First-principles data

W3Fe3C in Fd-3m was studied in revTPSS, where its density equals 14.78 g cm⁻³ and its Fermi-level density of states equals 0.70 per eV per atom. monoclinic Zn$_{16}$Si$_7$CO$_{40}$ in Cm was studied in r2SCAN meta-GGA, where its density equals 3.69 g cm⁻³, its E$_{compound}$ − E$_{competing}$ phases equals 134 meV per atom and its cohesive energy equals 4.55 eV atom⁻¹. orthorhombic PtGe$_3$ in Cmce was studied in r2SCAN meta-GGA, where its density equals 9.81 g cm⁻³, its E$_{compound}$ − E$_{competing}$ phases equals 185 meV per atom, its cohesive energy equals 4.40 eV atom⁻¹ and its Fermi-level density of states equals 0.34 per eV per atom. Within r2SCAN meta-GGA, cubic C$_3$As$_4$ in P$\bar{4}$3m is found to have a density of 5.86 g cm⁻³, a cohesive energy of 4.04 eV atom⁻¹ and a Fermi-level density of states of 0.058 per eV per atom. Within r2SCAN meta-GGA, Pd5Zn2Al in Pbam is found to have a density of 10.05 g cm⁻³, an E$_{compound}$ − E$_{competing}$ phases of -8 meV per atom, a cohesive energy of 4.03 eV atom⁻¹ and a Fermi-level density of states of 0.25 per eV per atom. InAsTe2 in R-3m was studied in r2SCAN+rVV10, where its density equals 6.57 g cm⁻³, its E$_{compound}$ − E$_{competing}$ phases equals 164 meV per atom, its cohesive energy equals 2.78 eV atom⁻¹ and its Fermi-level density of states equals 0.12 per eV per atom. Within r2SCAN+U, rhombohedral BaSr$_2$V$_2$O$_8$ in R$\bar{3}$m is found to have a density of 4.77 g cm⁻³ and an E$_{compound}$ − E$_{competing}$ phases of 0 meV per atom. Experiment gives CdSnO3 (perovskite type, Pnma) a density of 7.615 g/cm³ (X-ray cell volume). Within r2SCAN+rVV10, ilmenite cadmium metastannate in R$\bar{3}$ is found to have a density of 7.20 g cm⁻³, an E$_{compound}$ − E$_{competing}$ phases of 7 meV per atom and a cohesive energy of 4.38 eV atom⁻¹. Within r2SCAN meta-GGA, cubic CaW$_{53}$ in Pm$\bar{3}$m (treated as non-magnetic) is found to have a density of 18.79 g cm⁻³, a cohesive energy of 7.79 eV atom⁻¹ and a Fermi-level density of states of 0.391 per eV per atom. Within r2SCAN meta-GGA, tetragonal Zr$_2$O in P4$_2$/mnm (treated as non-magnetic) is found to have a density of 6.85 g cm⁻³, a cohesive energy of 6.67 eV atom⁻¹ and a Fermi-level density of states of 0.447 per eV per atom. Hf7N8 in P-1 was studied in r2SCAN+rVV10, where its density equals 12.48 g cm⁻³, its E$_{compound}$ − E$_{competing}$ phases equals -2 meV per atom, its cohesive energy equals 7.66 eV atom⁻¹ and its Fermi-level density of states equals 0.20 per eV per atom. beta-chromium phosphate in Cmcm was studied in r2SCAN+U+rVV10, where its density equals 3.99 g cm⁻³ and its E$_{compound}$ − E$_{competing}$ phases equals -46 meV per atom. rhombohedral Sb$_8$Te$_9$ in R$\bar{3}$m was studied in r2SCAN meta-GGA, where its density equals 6.13 g cm⁻³, its E$_{compound}$ − E$_{competing}$ phases equals -2 meV per atom, its cohesive energy equals 2.51 eV atom⁻¹ and its Fermi-level density of states equals 0.01 per eV per atom. Within r2SCAN+rVV10, orthorhombic NH$_4$PbCl$_3$ in Pna2$_1$ (treated as non-magnetic) is found to have a density of 3.75 g cm⁻³ and a cohesive energy of 3.30 eV atom⁻¹. rhombohedral Li$_2$HfI$_6$ in R$\bar{3}$ was studied in r2SCAN+D4, where its density equals 5.06 g cm⁻³ and its E$_{compound}$ − E$_{competing}$ phases equals -20 meV per atom. Within r2SCAN+rVV10, tetragonal TaGeAs in P4/nmm is found to have a density of 10.84 g cm⁻³, an E$_{compound}$ − E$_{competing}$ phases of 16 meV per atom, a cohesive energy of 5.58 eV atom⁻¹ and a Fermi-level density of states of 0.26 per eV per atom. orthorhombic Fe$_{13}$Ga$_3$ in Amm2 was studied in r2SCAN meta-GGA, where its density equals 8.02 g cm⁻³, its E$_{compound}$ − E$_{competing}$ phases equals 15 meV per atom, its cohesive energy equals 4.41 eV atom⁻¹ and its Fermi-level density of states equals 0.57 per eV per atom. ZrPdGa2 in Pnma was studied in r2SCAN meta-GGA, where its density equals 8.40 g cm⁻³, its E$_{compound}$ − E$_{competing}$ phases equals -20 meV per atom, its cohesive energy equals 4.59 eV atom⁻¹ and its Fermi-level density of states equals 0.14 per eV per atom. trigonal InSiTe$_3$ in P$\bar{3}$1m was studied in r2SCAN+rVV10, where its density equals 5.56 g cm⁻³, its E$_{compound}$ − E$_{competing}$ phases equals -39 meV per atom and its cohesive energy equals 3.27 eV atom⁻¹. Within r2SCAN meta-GGA, SrPt4Si4 in I422 is found to have a density of 9.97 g cm⁻³, an E$_{compound}$ − E$_{competing}$ phases of -10 meV per atom, a cohesive energy of 5.67 eV atom⁻¹ and a Fermi-level density of states of 0.14 per eV per atom. monoclinic Mn$_2$V$_3$O$_8$ in C2/m was studied in r2SCAN meta-GGA, where its density equals 4.68 g cm⁻³, its E$_{compound}$ − E$_{competing}$ phases equals 37 meV per atom and its cohesive energy equals 5.75 eV atom⁻¹. tetragonal LuBi$_{15}$V$_{16}$O$_{64}$ in I$\bar{4}$m2 (treated as non-magnetic) was studied in r2SCAN meta-GGA, where its density equals 6.26 g cm⁻³ and its cohesive energy equals 5.26 eV atom⁻¹. Within r2SCAN meta-GGA, tetragonal Zr$_3$Ru in I$\bar{4}$2m is found to have a density of 7.57 g cm⁻³, an E$_{compound}$ − E$_{competing}$ phases of 57 meV per atom, a cohesive energy of 6.14 eV atom⁻¹ and a Fermi-level density of states of 1.17 per eV per atom. monoclinic Y$_8$Sc$_{23}$TcO$_{48}$ in P2 was studied in r2SCAN meta-GGA, where its density equals 4.30 g cm⁻³, its E$_{compound}$ − E$_{competing}$ phases equals 55 meV per atom and its cohesive energy equals 7.09 eV atom⁻¹.